compound & space group & system & method & remark & result \\
\hline
NbSeO5 & P1 & neutral oxygen vacancy defect (site 10 of 10), 28-atom supercell, elemental reference states & HSE06 & doubtful: it includes the strain energy of another functional's geometry & E_f 0.6 eV \\
AgPd3La2Ge4 & C222 & silicon incorporated on the germanium sublattice (site 1 of 3), substituted fraction x = 1/12 & PBEsol & - & substitution energy E_sub -0.2 eV \\
Rh2Sr2GeSi & P4mm & calcium incorporated on the strontium sublattice (next to 4 Rh and 4 Si), substituted fraction x = 1/8 & r2SCAN & - & density of states N(E) averaged over approximately EF ± 0.4 eV 0.480 states/eV per atom \\
RhZrMg2 & P4mm & (110) surface plane, d_slab = 4.6 Å & HSE06 & doubtful: it includes the strain energy of another functional's geometry & E_surf 1.2 J/m² \\
Ni2Y3DyGe6 & P6/mmm & - & MACE-MPA-0 (machine-learned potential) & - & bulk modulus K 93 GPa \\
Pt2Ag3 & P42/m & (001) surface, 8.0 Å film & r²SCAN+SOC & - & density of states N(E) averaged over approximately EF ± 0.2 eV 0.684 states/eV per atom \\
Pd4Pt3Hf & Immm & (010) surface plane, d_slab = 9.9 Å & rev-vdW-DF2 & - & theoretical VBM–CBM gap 0.0 eV \\
Ga4In7Sr3 & P-1 & neutral antisite strontium on the indium sublattice (5-fold site), 28-atom supercell, elemental reference states & HSE06 & doubtful: it includes the strain energy of another functional's geometry & E_f 0.5 eV \\
ZnAu2Ni & P4mm & (110) surface plane, d_slab = 4.0 Å & r2SCAN & - & theoretical VBM–CBM gap 0.0 eV \\
Rh2WMg & P4/mmm & tantalum incorporated on the tungsten sublattice, substituted fraction x = 1/8 & N12 & - & density of states N(E) averaged over approximately EF ± 0.4 eV 0.599 states/eV per atom \\
SnGe7 & Pm & neutral Ge vacancy (site 11 of 14), 32-atom cell, Ge-rich & r2SCAN & - & E_f 2.0 eV \\
AlCu3Pt4 & C2/m & (100) surface plane, d_slab = 3.9 Å & r2SCAN & - & E_surf 2.0 J/m² \\
Mg4RbSb3 & R-3m & neutral antimony vacancy defect (8-fold site), 32-atom simulation cell & optB88-vdW & - & maximum spin magnetic moment on a single atom 0.020 μ_B \\
In7P3AsSb3 & Cm & neutral indium vacancy defect (site 5 of 7), 42-atom supercell, elemental reference states & TM & doubtful: it includes the strain energy of another functional's geometry & E_f 1.6 eV \\
Ni2TiTaSr2As4 & C222 & - & r2SCAN & - & volumetric mass density 6.645 g/cm³; average nearest-neighbour interatomic distance 2.645 Å; lattice constant a 5.605 Å; lattice constant b 13.07 Å; c lattice constant 5.601 Å; mean nearest-neighbour (NN) distance of tantalum for a coordination number of 8 2.646 Å \\
Al7Ag4Ca3 & P-1 & - & HSE03 & - & density of states N(E) averaged over approximately EF ± 0.4 eV 0.330 states/eV per atom \\
HfCo2Si2 & I4/mmm & zirconium incorporated on the hafnium sublattice, substituted fraction x = 1/5 & HSE06 & - & substitution energy E_sub -0.3 eV \\
ilmenite-type SnZnO3 & R-3 & hafnium incorporated on the zinc sublattice, substituted fraction x = 1/8 & HSE06 & doubtful: two programs disagree under PBEsol & substitution energy E_sub -3.4 eV \\
Ga3As2Sb & Cmc21 & (110) surface plane, d_slab = 8.1 Å & HSE06 & - & E_surf 0.5 J/m² \\
Zn9Cu2Ca & P6/mmm & aluminum incorporated on the zinc sublattice (8-fold site), substituted fraction x = 1/27 & r²SCAN+D3(BJ) & - & density of states N(E) averaged over approximately EF ± 0.4 eV 0.223 states/eV per atom \\
Ga4P2AsSb & P2221 & N substituting for P (site 1 of 2), 1 in 8 & HSE06 & doubtful & theoretical maximum gap around the Fermi energy 0.373 eV \\
Zn3Sc4Si & R-3m & neutral antisite silicon on the zinc sublattice (next to 8 Sc and 6 Zn), 32-atom simulation cell & r2SCAN & - & average outward displacement of the defect's nearest neighbors 0.020 Å; maximum host-atom displacement 0.081 Å \\
Pt3TaCa2Si4 & P-4m2 & neutral silicon vacancy defect (site 1 of 3), 40-atom supercell, elemental reference states & PET-OMAD-S (machine-learned potential) & - & E_f 1.5 eV \\
Co6Fe5Mn & C2/m & copper incorporated on the cobalt sublattice (next to 6 Fe and 2 Mn), substituted fraction x = 1/12 & HSEsol & - & density of states N(E) averaged over approximately EF ± 0.4 eV 0.198 states/eV per atom; spin polarisation in the vicinity of the Fermi level 21.39 %; M_tot per cell 57.78 μ_B; maximum spin magnetic moment on a single atom 3.676 μ_B \\
Cu4Ag & C2/m & (001) surface plane, d_slab = 4.1 Å & r2SCAN & - & density of states N(E) averaged over approximately EF ± 0.2 eV 0.287 states/eV per atom \\
NiFrBr3 & P63/mmc & neutral nickel vacancy defect, 30-atom supercell, elemental reference states & HSE06 & doubtful: it includes the strain energy of another functional's geometry & E_f 5.3 eV \\
Mg5CrSi6O18 & Imm2 & close pair & PBEsol & doubtful & theoretical maximum gap around the Fermi energy 1.218 eV \\
Cr5V3 & P4/mmm & neutral chromium vacancy defect (next to 8 V), 32-atom simulation cell & LDA+U & - & density of states N(E) averaged over approximately EF ± 0.4 eV 0.766 states/eV per atom \\
Ga8PAs6Sb & Pm & - & LDA & - & theoretical energy gap between occupied and unoccupied states 0.030 eV \\
TlGdS2 & R-3m & neutral thallium self-interstitial, 28-atom supercell, elemental reference states & MACE-MPA-0 (machine-learned potential) & - & E_f 1.8 eV \\
Mg3Y4Ir & P4/mmm & neutral Y-on-Ir antisite, 32-atom cell, from the pure elements & rev-vdW-DF2 & doubtful: it includes the strain energy of another functional's geometry & E_f 2.6 eV \\
InCuMg2S4 & I-42m & (100) surface plane, d_slab = 11.2 Å & HSE06 & - & IP 5.8 eV \\